{"formula": "hydroxylated α-cristobalite SiO2(101) (single silanols, 4.9 OH/nm²)", "case": "band of the antisymmetric N-C stretch of CH2 bonded to C and N (mixed with the skeletal bend at CH2 bonded to two C; one mode per cell) at the reacting site after the step O-H* + SiMe3(NC4H8) → O-SiMe2(NC4H8)* + CH4, 1.6 nm² cell", "xc": "PBEsol", "remark": "the product may have lower forms", "average bond length for the stretching mode [Å]": 1.480}